Calculated properties

Within PBEsol, the (100) surface of LaRu₂Si₂ (I4/mmm) (d_slab = 6.3 Å) is found to have a DOS within ~0.2 eV of E_F of 0.672 states/eV per atom.

The (11-20) surface of NiCu₂Al (R-3m) (d_slab = 3.9 Å) was studied in PBEsol, where its DOS within ~0.2 eV of E_F equals 0.889 states/eV per atom.

Within r2SCAN, the (11-20) surface of TiTaCN (R3m) (d_slab = 4.6 Å) is found to have a DOS within ~0.2 eV of E_F of 0.447 states/eV per atom.

Within PBE, the (010) surface of Hf₃CN₂ (Immm) (d_slab = 9.1 Å) is found to have a DOS within ~0.2 eV of E_F of 0.220 states/eV per atom.

A (100) film of MoO2 (about 9 Å thick, with Se for the outermost O) was studied in LDA, where its DOS within ~0.2 eV of E_F equals 0.739 states/eV per atom, its spin polarization near E_F equals 6.87 % and its largest local magnetic moment (spin contribution) equals 0.889 Bohr magnetons.

Within optB86b-vdW, a sheet of 1T-VTe2 (P-3m1) (2 layers) is found to have a DOS within ~0.2 eV of E_F of 0.764 states/eV per atom, a spin polarization near E_F of -8.45 % and a largest local magnetic moment (spin contribution) of 0.456 Bohr magnetons.

MnP-type palladium monosilicide (Pnma) was studied in PBE, where its DOS within ~0.2 eV of E_F equals 0.277 states/eV per atom.

Within r2SCAN, ordered Pt₂Ge₀.₅Si₀.₅ (C2/m) is found to have a DOS within ~0.2 eV of E_F of 0.242 states/eV per atom.

Within vdW-DF-C09, a sheet of NbSe2 (P63/mmc) (2 layers) is found to have a DOS within ~0.2 eV of E_F of 0.910 states/eV per atom.

Within PBE, the (010) surface of Cs₂Rb (Fmmm) (d_slab = 11.3 Å) (remark: doubtful) is found to have a DOS within ~0.2 eV of E_F of 1.024 states/eV per atom.

Within r2SCAN, the (11-20) surface of VNbC₂ (P-6m2) (d_slab = 6.1 Å) is found to have a DOS within ~0.2 eV of E_F of 0.571 states/eV per atom.

The (001) surface of rock-salt ScSb (Fm-3m) (11.8 Å film) was studied in PBE, where its DOS within ~0.2 eV of E_F equals 0.157 states/eV per atom.

The (110) surface of tetrataenite (NiFe) (d_slab = 7.0 Å) was studied in PBEsol, where its DOS within ~0.2 eV of E_F equals 1.081 states/eV per atom, its spin polarization near E_F equals -65.74 % and its largest local magnetic moment (spin contribution) equals 2.919 Bohr magnetons.

Within vdW-DF-C09, the (100) surface of BaNi₂P₂ (I4/mmm) (d_slab = 5.9 Å) is found to have a DOS within ~0.2 eV of E_F of 0.625 states/eV per atom.

WTiO₄ (I-4m2) was studied in PBEsol, where its DOS within ~0.2 eV of E_F equals 0.290 states/eV per atom.

Within PBEsol, the (11-20) surface of ordered Ta₀.₅Nb₀.₅C (P-6m2) (d_slab = 3.7 Å) is found to have a DOS within ~0.2 eV of E_F of 0.307 states/eV per atom.